Computed values

compound; system; functional; remark; result
ligand-exchange equilibrium [V(H2O)6]³⁺ + C5H7O2⁻ ⇄ [V(C5H7O2)(H2O)4]²⁺ + 2 H2O in aqueous medium; ligand, in any protonation state: acetylacetonate; PBE0-D3(BJ)/SMD//B3LYP-D4 with no outer waters; "the same calculation in ωB97M-V/SMD missed its lab check; the method's mean absolute error on like measurements is 10.0 log units"; common logarithm of the equilibrium binding constant at 25 °C 27.2
Si0.5Ge0.5(100)-(2 × 1) with singly H-capped dimer atoms and 0.8 × 10¹⁴ cm⁻² of H replaced by F; recoil ejection of SiF from the surface, outward-normal kick to the whole SiF group, 2 Si-Si and 1 Si-Ge bonds to the surface, Si 1.57 Å below the highest atom, 1.22 nm² cell, 0 K, one trajectory, 8.598 eV recoil; r2SCAN molecular dynamics; -; "PE gain (t = 97.3 fs) 6.34 eV; PE gain (t = 119.8 fs) 6.48 eV; PE gain (t = 143.8 fs) 6.68 eV"